Computed values

Within r2SCAN+rVV10, LaAg2Sb2 (Cmcm) is found to have a worst-axis resistivity scaling figure of merit ρ0 × λ of 58.9 ×10⁻¹⁶ Ω m². Within r2SCAN, the Zr-Rh-Zn-In compound Zr2RhZn2In6 (P4/mmm) is found to have a worst-axis resistivity scaling figure of merit ρ0 × λ of 23.2 ×10⁻¹⁶ Ω m². Within r2SCAN, the Y-Mg-Au compound Y2Mg3Au9 (C222) is found to have a worst-axis resistivity scaling figure of merit ρ0 × λ of 18.9 ×10⁻¹⁶ Ω m². Within r2SCAN, the Ba-Pt-Cu-Ga compound BaPtCuGa (R3m) is found to have a worst-axis resistivity scaling figure of merit ρ0 × λ of 38.8 ×10⁻¹⁶ Ω m². Within r2SCAN, the zirconium vanadium carbide ZrV3C (Pnma) is found to have a worst-axis resistivity scaling figure of merit ρ0 × λ of 28.7 ×10⁻¹⁶ Ω m². MnP-type FeP (Pnma) was studied in r2SCAN, where its worst-axis resistivity scaling figure of merit ρ0 × λ equals 146 ×10⁻¹⁶ Ω m². the Cu-Au-Ga compound CuAu8Ga2 (C2/m) was studied in r2SCAN, where its worst-axis resistivity scaling figure of merit ρ0 × λ equals 22.0 ×10⁻¹⁶ Ω m². Within r2SCAN+rVV10, La5GeTe4 (I4/m) is found to have a worst-axis resistivity scaling figure of merit ρ0 × λ of 22.2 ×10⁻¹⁶ Ω m².